Computed values

When an Al–Cl defect pair (AlSi–ClC) in 4H-silicon carbide (in its lowest form at each charge) is calculated with DD-r2SCAN (remark: not checked against measurements), the relaxation volume (charge +1, Fermi level at the valence band top) is 13.7 Å³, the relaxation volume (charge +1, Fermi level at the conduction band bottom) is 14.2 Å³, the slope of the formation energy with tensile biaxial strain in the (001) plane (charge +1, Fermi level at the valence band top) is -453 meV/%, the slope of the formation energy with tensile strain under uniaxial stress along [100] (charge +1, Fermi level at the valence band top, minimum over orientations) is -188 meV/% and the slope of the formation energy with tensile strain under uniaxial stress along [100] (charge +1, Fermi level at the valence band top, maximum over orientations) is -166 meV/%.

We ran HSE06 hybrid DFT on interstitial F (F_i) in orthorhombic SBT [Cmc21] (remark: a lower state may be missing; the host's gap is unsure; the guest may have taken a host atom's site; this method missed its lab check) and found that its transition level above valence band (+4/+1) is 1.09 eV, its transition level below conduction band (+4/+1) is 2.67 eV, its transition level above valence band (+1/-1) is 1.64 eV and its transition level below conduction band (+1/-1) is 2.12 eV.

We ran r2SCAN-D4//ωB97X-D3(BJ) on the product complex (PC) for the abstraction Al(CH3)2Cl(g) + NH2(g) → Al(CH2)(CH3)Cl(g) + NH3(g) (doublet) (remark: not checked against measurements) and found that its enthalpy at 298 K relative to the separated reactants is -147.1 kJ/mol.

When the HCOOH* → HCOO* + H* step on rhodium(111) carrying 2.5 preadsorbed N,N'-dimethylacetamidinate (Me-amd) ligands per nm² (1.57 nm² cell, Me-amd: N,N'-dimethylacetamidinate) is calculated with rev-vdW-DF2 (remark: this method missed its lab check on clean surfaces' barriers), the activation barrier from the adsorbed reactant is 0.42 eV and the reverse activation barrier from the separately adsorbed products is 0.98 eV.

We ran r2SCAN ΔSCF on r2SCAN+rVV10 geometries on a C atom (bonded to O and Mo, and to O of the surface) of intact adsorbed Mo(CO)6 on pristine (010) facet of β-phase Ga2O3 (coverage 0.73 per nm²) (remark: not checked against measurements; the surface is metastable, as it has a lower form) and found that its initial-state part of the C 1s shift (relative to C bonded to O and Mo in gaseous hexacarbonylmolybdenum) is 1.89 eV.

When the band of the Si-H stretch of SiH bonded to three Si (2 modes per cell) beside the reacting site before the step Ge2H6(g) → GeH3* + GeH3* (at two bonded surface atoms (bare Si and bare Ge)) on otherwise hydrogen-terminated Si(110) surface (1.3 nm² cell) is calculated with r2SCAN+rVV10 (remark: not checked against measurements), the infrared intensity (per cell, field normal to the surface) is 21 km/mol.

We ran r2SCAN+rVV10 on a shorted capacitor of polar (Pca21) ZrO2 (001) between Mo(110) electrodes (8 cation planes thick, bcc Mo strained to fit the film, abrupt single-domain model, polarization counted from cubic fluorite, with 1 O removed for each outermost cation at its top interface) (remark: not checked against measurements; an energy is sensitive to the k-mesh) and found that its energy difference between the polarities (polarized up minus down) is 0.27 J/m².

We ran r2SCAN on r2SCAN+rVV10 geometries on a C atom (bonded to 3 H and N; one of 2 alike) of intact adsorbed AlH3(NEtMe2) on hydroxyl-terminated α-Al2O3(0001) at a bridging OH coverage of 15.3 nm⁻² (coverage 0.73 per nm²) and found that its Bader charge of C (ground state) is 0.29 e, its Bader charge of C (with the core hole, counting its charge) is -0.79 e and its adsorbate's gain of Bader electrons with the core hole (which overstates the charge transfer) is 0.08.

When the reaction Hf(N(CH3)2)4(g) + SiH2Cl2(g) → HfSi(s) + 4 CH3NCH2(g) + 2 H2(g) + 2 HCl(g) is calculated with RPBE//rev-vdW-DF2 (remark: this method missed its lab check, putting depositions too far uphill), the electronic reaction energy is 5.61 eV, the reaction free energy with each gas at 1 bar (200 °C) is 1.04 eV, the reaction free energy with each gas at 1 bar (300 °C) is 0.23 eV and the reaction free energy with each gas at 1 bar (400 °C) is -0.58 eV.

When a substitutional Ti impurity at the Ga site (TiGa) in zinc-blende gallium(III) arsenide [F-43m] (charge -1, spin 1, about Td symmetry, nucleus: Ga with 4 As at 2.42 to 2.47 Å, 4.03 Å from the atom with the most spin, mean of 12 alike) is calculated with PBEsol on HSE06 geometries, the net spin on the atom (in its Voronoi cell) is 0.014 electrons.

We ran r2SCAN meta-GGA on an O atom (bonded to 3 In and 1 Ga; 2.74 Å from the defect) at an O vacancy holding one H (charge +1; as H on metal; the missing O was bonded to 3 In and 1 Ga; nearest metals In at 2.1 Å, In at 2.3 Å, In at 2.3 Å, Ga at 2.4 Å and Ga at 3.7 Å) in amorphous oxide with a metal composition of In:Ga:Zn = 3:2:1 (remark: such values missed their lab check; a learned potential made the glass) and found that its quadrupole coupling C_Q of ¹⁷O is -1.60 MHz and its field-gradient asymmetry η is 0.58.

When a substitutional Ti impurity at the La site (TiLa) in A-lanthanum(III) oxide (charge +2, spin 1/2, about Cs symmetry, nucleus: Ti with 4 O at 1.82 to 1.84 Å, part of the defect, 3.32 Å from the atom with the most spin) is calculated with DD-PBE0 on HSE06 geometries (remark: not checked against measurements), the quadrupole coupling eQVzz/h of ⁴⁷Ti is 54.5 MHz.

When SiClF3* → SiF3* + Cl* on Si/Ti-terminated Ti5Si3(0001) is calculated with optB88-vdW//rev-vdW-DF2 (remark: not checked against measurements; the program warned about an electronic state), the reaction energy (each species adsorbed separately) is -1.80 eV.

We ran PBEsol on HSE06 geometries on a Ba–W defect pair (BaHf–WHf) in monoclinic hafnium dioxide (charge +1, spin 1/2, about C1 symmetry, nucleus: Hf with 7 O at 1.97 to 2.62 Å, 2.25 Å from the atom with the most spin) (remark: a lower, rearranged state exists; the isotropic part lacks core polarization) and found that its isotropic ¹⁷⁷Hf hyperfine coupling a is -17.7 MHz and its axial ¹⁷⁷Hf hyperfine coupling b (A∥ = a + 2b) is 0.34 MHz.

We ran r2SCAN meta-GGA on V-doped Si3Ge (P-4m2, 2.08% of Si sites substituted, 7.5×10²⁰ cm⁻³) (ordered alloy, periodic array of neutral dopants, site beside 2 Si and 2 Ge, at the undoped r2SCAN lattice, site symmetry mm2, no spin-orbit coupling) (remark: not checked against measurements; another form is close in energy, and other methods may prefer it) and found that its mean energy of the majority-spin V d level in the conduction band (above the valence band edge) is 1.20 eV, its bottom of the majority-spin V d level in the conduction band (above the valence band edge) is 0.93 eV, its top of the majority-spin V d level in the conduction band (above the valence band edge) is 1.65 eV, its filling of the majority-spin V d level in the conduction band is 0.0 % and its share on V of the majority-spin V d level in the conduction band is 44 %.

We ran B3LYP-D4/C-PCM with no outer waters on the aqueous [Ce(C3H6NO2)(H2O)7]²⁺ ion (capped square antiprismatic, doublet, ligand bound by 1 amine N and 1 carboxyl O; ligand, in any protonation state: L-alaninate) and found that its bond length from Ce to the ligand's carboxyl O is 2.436 Å, its bond length from Ce to the ligand's amine N is 2.651 Å, its shortest bond length from Ce to water is 2.596 Å and its longest bond length from Ce to water is 2.656 Å.